Simulation summary

crystal; symmetry; case; theory; remark; result
the aqueous cleavage of the Si-N bond of SiF3-N(SiH3)2 (a cluster model of silicon nitride) by OH⁻ with N(CH3)4⁺; -; 3 further explicit waters, etchant at 1 mol/L, its parts already together, associative path; PBE0-D3(BJ)/SMD//B3LYP-D4; this method missed its lab check; "ΔGRC relative to isolated reactants (T = 25 °C) 23.2 kJ mol⁻¹; free energy of the adduct intermediate relative to the isolated reactants at 25 °C -77.7 kJ mol⁻¹; Gibbs free energy of TS2 (Si–N bond cleavage with 2 H transfers) relative to the separated reactants at 25 °C -0.8 kJ mol⁻¹; G(product complex) − G(separated reactants) at 25 °C -98.0 kJ mol⁻¹"
gaseous pyrrolidine; -; "C atom (bonded to 2 H and 2 C; one of 2 alike), isolated molecule"; r²SCAN on r²SCAN+rVV10 geometries; -; "Bader atomic charge q(C) in the electronic ground state 0.00 e; Bader charge on core-ionised C, counting the hole's positive charge -1.02 e"
a-SiO2 with a low mass density; -; one CO molecule, at one cell's bottleneck, in a ring of 9 Si and 9 O atoms, centred 2.6 Å from the nearest atom of the undisturbed glass, closest contact C to O 2.75 Å; PBE0-D3(BJ) on r²SCAN+rVV10 geometries; "not checked against measurements; the glass is a bond-switching model"; "ETS − E_gas for permeation (TS: highest point of the easiest path through the glass, gas: free-gas reference state) -0.09 eV; activation energy for diffusion, from the most stable site to the top of the easiest path through the glass 0.21 eV"
amorphous Si2N2O slab bearing NH2 (1.7 nm⁻²), OH (3.4 nm⁻²) and NH (3.4 nm⁻²); -; "reaction Ru(tmm)(CO)3 → RuC7H6O3* (in which the surface's Si-N bond parts; Ru(tmm)(CO)3 = tricarbonyl(trimethylenemethane)ruthenium), 1.18 nm² cell"; r²SCAN+rVV10; "one patch of a glass that a learned potential made; the slab has a lower form"; "dTS(O–Si) of the bond formed in the reaction 1.99 Å; dTS(C–N) of the bond formed in the reaction 1.75 Å; dTS(Si–N) of the bond cleaved in the reaction 1.89 Å; lower bound on the imaginary frequency along the reaction coordinate at the transition state 241 1/cm"
gaseous TeEt2; -; name: diethyltellurium; ωB97M-V//ωB97X-D3(BJ); the ion is at best metastable; "Te 5p contribution to the orbital occupied by the extra electron in the fragmented anion 96 %; square root of the mean-square radius of the fragmented anion's excess-electron orbital 1.8 Å"
gas-phase reaction SiH3CH3 → SiHCH3 + H2; -; -; r²SCAN+rVV10//PBE0-D3(BJ); "the same calculation in ωB97M-V missed its lab check on main-group barriers; the saddle lies below the separated products"; Eyring activation enthalpy at 298 K (single step) 239.4 kJ mol⁻¹
β-trisilicon tetranitride; P63/m, No. 176; C substitutional on N (C_N), on the N site with 3 Si neighbours at a mean 1.73 Å, net spin 0 μB at charge +1 and 1 μB at charge 0; HSE06 + one-dimensional multiphonon theory; "one vibration describes it poorly; other routes probably dominate; depends on where the coupling is taken; such values missed their lab check badly, and real capture can be far faster"; "σn (direct multiphonon, 300 K, q = +1) 2.8e-15 cm²; σn (direct multiphonon, 150 K, q = +1) 4.6e-15 cm²; σn (direct multiphonon, 450 K, q = +1) 2.6e-15 cm²; electron trapping coefficient at 300 K via direct multiphonon emission, trap charge state +1 prior to capture 3.8e-08 cm³/s; apparent activation energy for thermally activated electron capture, from σn(T) near 300 K, capture at charge +1 -0.01 eV"
NbOI2 monolayer (NbOI2 structure type); -; in a form with the cell's two metals shifted opposite ways, on its own relaxed lattice; r²SCAN+rVV10; not checked against measurements; energy relative to the polar phase 1.69 meV per 8-atom cell
Cs7O; P-6m2; r2SCAN structure; HSE06 + Boltzmann transport with a constant mean free path; the same calculation in r2SCAN missed its lab check; "ordinary low-field Hall coefficient RH for B ∥ a at 295 K (negative for electrons) -14.0 ×10⁻¹⁰ m³/C; normal Hall coefficient at 295 K in a weak magnetic field parallel to c (negative for n-type conduction) -7.76 ×10⁻¹⁰ m³/C; low-field ordinary Hall constant at 295 K, averaged over field directions (positive if hole-like) -11.9 ×10⁻¹⁰ m³/C"
gas-phase dissociative electron attachment e⁻ + GaMe(OiPr) → GaMe + OiPr⁻; -; -; CCSD(T)//ωB97X-D3(BJ); not checked against measurements; thermodynamic energy threshold E_thr at 0 K 0.60 eV
gas-phase dissociative electron attachment e⁻ + InMe(dmae) → In(dmae) + CH3⁻; -; dmae: 2-dimethylaminoethoxo; PBE0-D3(BJ)//ωB97X-D3(BJ); not checked against measurements; thermodynamic energy threshold E_thr at 0 K 0.85 eV
O-vacancy defect near the interface of an amorphous SiO2 film on amorphous InGaZnO4 (model #2); -; 2.3 Å into the amorphous InGaZnO4 from interface 1; r²SCAN; "one site in one model; shallow levels aren't counted; the defect moves or rebonds away from this site; a lower structure may be missing"; stable charge q between the valence and conduction band edges of a-InGaZnO4 2 e
atomic F adsorbed on the clean IrO2(110) surface; -; coverage 0.83 per nm²; r²SCAN+rVV10; the thin slab distorts; "Bader charge on the adsorbate (net, positive for electron loss) -0.58 e; work function shift upon adsorption 0.45 eV; magnitude of the net Hirshfeld spin moment on the adsorbate 0.00 μ_B"
gallium(III) phosphide; -; gallium–phosphorus divacancy (V_Ga–V_P), charge +2, spin 1, about Cs symmetry, nucleus: P with 3 Ga at 2.35 to 2.36 Å, with the most spin; HSE; the isotropic part lacks core polarization; "weakest principal phosphorus-31 hyperfine coupling 140 MHz; median-magnitude eigenvalue of A(³¹P) 142 MHz; ³¹P A-tensor principal component of greatest magnitude 419 MHz"
CaCu5; P6/mmm; -; HSE; not checked against measurements; "(ρ₀λ)_a, constant mean free path 12.4 ×10⁻¹⁶ Ω m²; c-axis ρ₀λ figure of merit in the constant-mean-free-path approximation 6.64 ×10⁻¹⁶ Ω m²; directionally averaged resistivity–mean free path product, constant-λ approximation 9.62 ×10⁻¹⁶ Ω m²"
lutetium-doped Hf0.5Zr0.5O2 in the polar Pca2_1 phase, Lu on 6.25% of cation sites with compensating V_O on 1.56% of O sites; -; (111) film at 0% biaxial strain, one quasi-random Hf15Zr15Lu2O63 cell, single domain, axis 1 the long one and 3 along the polarization as counted from fluorite; LDA; not checked against measurements; "C44 85 GPa; C55 87 GPa; C66 123 GPa"
anion dissociation (SnF3Br⁻ → SnF3 + Br⁻, gas phase); -; -; ωB97M-V//ωB97X-D3(BJ); not checked against measurements; dissociation energy at 0 K 2.32 eV
amorphous InGaZnO4 with 6.9×10¹⁴ OH/cm²; -; "reaction [C4H9S]* + Ru(EtCp)2 → EtCp* + [C4H9S]Ru(EtCp) (Ru(EtCp)2 = bis(ethylcyclopentadienyl)ruthenium) at a full inhibitor layer of butanethiol (bound by BuSH + OH* → C4H9S* + H2O; 5.2 per nm²), less one molecule per cell,, 1.16 nm² cell, gas at 10 Pa"; transition-state theory on optB88-vdW//r²SCAN+rVV10; "not checked against measurements; a lower path may exist; from a constrained structure, not a true saddle; one patch of a glass that a learned potential made; the slab has a lower form; with estimated vibrations"; common logarithm of the forward reaction rate coefficient (per second, from the adsorbed state) at 250 °C -29.4
cubic nickel monoaluminide; Pm-3m, No. 221; in hydrostatic tension; r²SCAN; "not checked against measurements; approximate; only a few wavevectors were tested"; "true stress at the onset of the first instability (soft phonon mode) 26.7 GPa; mean linear engineering strain at the first instability 9.6 %"
Ru(0001) with 4.0 Cl per nm² on its terrace; -; etch step *RuO + *Cl → RuOCl(g) (the Ru is an adatom, and takes Cl from the terrace), 1.01 nm² cell; RPBE//r²SCAN+rVV10; "not checked against measurements; a higher saddle may lie on the way; the product is barely a minimum"; energy barrier of the back reaction from the adsorbed products 0.02 eV
corundum (aluminium oxide); -; Au interstitial (Au_i), charge +1, atom: Al with 6 O at 1.80 to 1.94 Å and 2 Al at 2.31 to 2.32 Å, part of the defect; HSE06 ΔSCF on r²SCAN geometries; such values missed their lab check, which had only other elements; Al 2p core-electron binding energy shift (ΔCEBE) relative to the pristine lattice 0.67 eV
reaction Al(CH3CH(CH2)CH3)(N(CH3)2)* → Al(N(CH3)2)* + CH3CH(CH2)CH3* on Al/Sc-terminated Al3Sc(111); -; -; optB88-vdW//rev-vdW-DF2; "the same calculation in rev-vdW-DF2 missed its lab check; the barrier may be too low, as DFT didn't follow the whole path"; barrier height from the adsorbed reactant to the transition state 1.42 eV
aluminium; -; Mg on a lattice site (Mg_Al); r²SCAN; the same calculation in PBEsol missed its lab check; triply degenerate eigenvalue of the elastic dipole tensor (> 0 for dilatation of the crystal) 3.0 eV
the gas-phase dissociative ionization e⁻ + Mo(NtBu)2(OH) → Mo(NtBu)2 + OH⁺ + 2 e⁻; -; -; PBE0-D3(BJ)//ωB97X-D3(BJ); "not checked against measurements; a ground state's spin is unsure"; thermodynamic energy threshold E_thr at 0 K 17.67 eV
Al3Li; Pm-3m; jump of one host Al atom into a neighboring Al vacancy, 2.83 Å jump with fractional vector 0, 0.5, 0.5; RPBE + a wind-force scattering model; the same calculation in r2SCAN missed its lab check; electron-wind coefficient K = Z*_wind ρ for current along the jump (negative for a push along the electron flow) -134 μΩ·cm
gas-phase reaction IrF3 + H2 → IrHF2 + HF; -; -; CCSD(T)//PBE0-D3(BJ); "not checked against measurements; the program warned about an electronic state"; enthalpy of reaction at 298 K -121.0 kJ mol⁻¹
indium(III) phosphide; F-43m, No. 216; ordered alloy formed by replacing 1 out of every 8 P atoms with C, neutral In8P7C cell of symmetry F-43m, in tension along [111], other stresses relaxed; HSE06 on r²SCAN geometries; "not checked against measurements; a rough estimate, from a coarse k-mesh; earlier instabilities weren't tested"; ideal tensile strength (ITS) estimate at the critical strain from r2SCAN 12.0 GPa
gaseous Si(OH)2(OMe); -; name: dihydroxo(methoxo)silicon; ωB97M-V//ωB97X-D3(BJ); -; "proportion of Si 3p character in the extra electron's orbital in the optimised anion structure 36 %; proportion of Si 3s character in the extra electron's orbital in the optimised anion structure 31 %; proportion of O 2p character in the extra electron's orbital in the optimised anion structure 20 %; proportion of H 1s character in the extra electron's orbital in the optimised anion structure 5 %; contribution from outside the free atoms' occupied shells to the extra electron's orbital in the optimised anion 5 %; r.m.s. radius of the attached electron's orbital in the geometry-optimised anion 1.8 Å"
breakdown of RhCl(PF3) already adsorbed on rhodium (111) into RhCl* and PF3*; -; -; rev-vdW-DF2; -; "rhodium-phosphorus distance in the activated complex (bond being broken) 3.26 Å; abs(ν_imag) at the TS, rigid slab 41 1/cm; net charge on the adsorbate at the saddle point (Bader partitioning) -0.23 e; E_ZPE(TS) − E_ZPE(IS) -0.02 eV"
AlN; P63mc; Zr on Al's site at the prismatic stacking fault on (11-20), with a shift of 1/2[1-101], charge +1; r²SCAN; not checked against measurements; segregation energy at the site closest to the fault plane (negative = bound) -0.172 eV
amorphous mixed oxide of indium, gallium and zinc in the atomic proportions 1:1:2; -; "Zn atom (bonded to 3 O and 1 H; to 4 O without the defect; 1.94 Å from the defect) at an O vacancy holding one H (charge -1; as H on metal; the missing O was bonded to 2 In and 2 Zn; nearest metals Zn at 1.6 Å, In at 1.9 Å, Zn at 2.3 Å, In at 2.8 Å and Zn at 3.5 Å)"; r²SCAN; "not checked against measurements; a learned potential made the glass; metals trap two of the electrons, and in HSE06 such forms are almost never as stable as charge +1; without the cell's charged background, about 0.2 eV higher per unit of positive charge; with the core hole its sign may differ"; "initial-state contribution to the Zn 1s binding energy shift from the average over Zn atoms in the defect-free film 0.39 eV; change in the atom's initial-state Zn 1s binding energy on introducing the defect 0.38 eV"
gas-phase DEA reaction VO2Br + e⁻ → VO2 + Br⁻; -; -; CCSD(T)//ωB97X-D3(BJ); "not checked against measurements; some of this molecule's thresholds have a large triples correction"; thermodynamic energy threshold E_thr at 0 K 0.63 eV